According to r2SCAN+rVV10, the reaction hexyne → C6H10(CH3)* (in which the surface's Si-C bond parts, with what it took from the surface in brackets; hexyne = 3-hexyne) on methylated amorphous SiO2 (a model of SiOCH), with 2.8 Si-CH3 and 1.4 OH per nm² (1.45 nm² cell) (remark: one patch of a glass that a learned potential made; the slab may have a lower form) has a partial charge of the reacting Si atom at the transition state from Bader analysis of 3.24 e.